Simulation summary

| compound | system | method | remark | E_seg relative to the most stable site in bulk Ru, averaged per solute atom (negative if bound) [eV] |
|---|---|---|---|---|
| sulfur as an impurity at the asymmetrical 70° (10 -6 -4 1)//(8 -6 -2 -9) boundary in h.c.p. ruthenium | lowest arrangement found, 3.97 solute atoms per nm² | r²SCAN | not checked against measurements; the solute changed the boundary's structure; a lower structure may exist | -3.23 |